Simulation summary

optB88-vdW//r2SCAN+rVV10 run on product state of O-H* + Ru(cymene)(chd) → O-Ru(cymene)(chd·H)* on amorphous HfO₂ with 6.7 OH per nm², H2 adsorbed, 1.19 nm² of surface per supercell (remark: not checked against measurements; one patch of a glass that a learned potential made) finished: molecular adsorption energy (negative if bound) = -0.15 eV